DFT results

[r2SCAN] MgLaPd2Zn in I-4m2: lattice parameter a = 4.073 Å, unit cell dimension c = 12.21 Å, volumetric mass density = 7.240 g/cm^3, ⟨dNN⟩ = 2.753 Å, shortest interatomic distance = 2.644 Å